Formula; Space group; Case; Method; Remark; Result
Ag5Zn; P4/mmm; -; GGA-PBEsol; without LO-TO splitting; highest optical phonon frequency at Γ 181 1/cm
AlNb5C2; P-6m2; -; GGA-PBEsol; -; ΔH_f -0.43 eV atom⁻¹
CoSrS2O8; C2/m; -; PET-OMat-S (machine-learned potential); -; min. optical phonon freq. at Γ (imag. as negative) -51.63 1/cm
chalcopyrite SnZnN2; -; +2% uniaxial deformation along [001]; r²SCAN; -; "strain energy 1.983 meV per atom; stress along the uniaxial loading direction (positive for tension) 2.436 GPa"